- amorphous InGaZnO4 of low density (4.75 g/cm³), O atom (bonded to 2 Ga and 2 Zn at 1.89 to 2.08 Å), defect-free, quenched sample 7: r2SCAN with semicore states (remark: such values missed their lab check; a learned potential made the glass) quadrupole coupling C_Q of ¹⁷O -2.98 MHz